DFT results

crystal & case & functional & remark & mean initial-state chemical shift in O 1s binding energy with respect to the same sites in the defect-free host [eV] \\
\hline
amorphous InGaZnO$_4$ cooled from the melt at 270 K/ps & 18 O atoms (those within 4 Å of the defect) at an O vacancy holding two H (charge 0; as two H on metals; the missing O was bonded to 2 Ga and 1 Zn; nearest metals Zn at 1.8 Å, Ga at 2.0 Å, Ga at 2.2 Å, In at 3.6 Å and Zn at 3.7 Å) & r2SCAN & not checked against measurements; a learned potential made the glass; includes a lasting rearrangement of the glass & -0.13 \\